Calculated properties

With a mean-field microkinetic model on r²SCAN+rVV10//rev-vdW-DF2 (worse than guessing on published processes), we obtain for thermal ALD of Pt on Pt(111) from Pt(CH3)2(CO)2, then NH3 (doses: 10 Pa for 2 s then 100 Pa for 10 s, with 5 s purges) (remark: this model missed its lab check; the model has no sink for the precursor's carbon, so any that stays limits growth; saturation is unsure, as dense layers rebuild the surface) a minimum temperature of the ALD window, scanned from 50 to 400 °C of 300 °C.